{"compound": "InAgNi", "space_group": "No. 156", "method": "DFT-PBEsol", "E_f [eV atom⁻¹]": -0.02}
{"compound": "Cu2TiP2Cl2", "space_group": "Fmm2", "method": "DFT (LDA)", "remark": "doubtful: it includes the strain energy of another functional's geometry", "E_f [eV atom⁻¹]": -0.48}
{"compound": "MnCo2Au", "space_group": "Pmm2", "method": "DFT-PBE", "E_f [eV atom⁻¹]": 0.09}
{"compound": "ordered Ta0.5Nb0.5WSi4", "space_group": "No. 65", "system": "Cmmm configuration, 50% heteroatomic pairs", "method": "DFT-PBEsol", "E_f [eV atom⁻¹]": -0.49}
{"compound": "Ba2CeZrO6", "space_group": "P4/mmm", "method": "DFT-PBEsol", "E_f [eV atom⁻¹]": -3.28}
{"compound": "TaSn2ScO6", "space_group": "No. 25", "method": "LAK", "remark": "doubtful: it includes the strain energy of another functional's geometry", "E_f [eV atom⁻¹]": -2.58}
{"compound": "VW2CN2", "space_group": "Amm2", "method": "DFT (LDA)", "E_f [eV atom⁻¹]": -0.86}
{"compound": "Ta2O5", "space_group": "No. 12", "system": "initialized in the C2 phase", "method": "SevenNet-l3i5 (machine-learned potential)", "E_f [eV atom⁻¹]": -2.74, "experiment": "Ta2O5 (phase not stated): formation enthalpy -489 kcal/mol (298 K)"}